Calculated properties

## CoAl5 [P4/mmm]
GGA-PBEsol results
cell volume per atom: 15 Å3/atom

## CdNi₃O₄ [Pm3̄m, #221]
CHGNet 0.3.0 (machine-learned potential) results
min. optical phonon freq. at Γ (imag. as negative): 68.80 cm-1

## RbF (rubidium fluoride) [Fm3̄m, #225], uniaxial ε_[110] = +2%, ε⊥ = 0
PET-MAD-S 1.6 (machine-learned potential) results
elastic strain energy: 1.159 meV atom⁻¹
uniaxial stress (+ tensile, − compressive): 0.837 GPa

## NaLiC₂ [Imm2, #44], +3% isotropic strain within the (010) plane
GGA-PBE results
average electron effective mass: 0.79 mₑ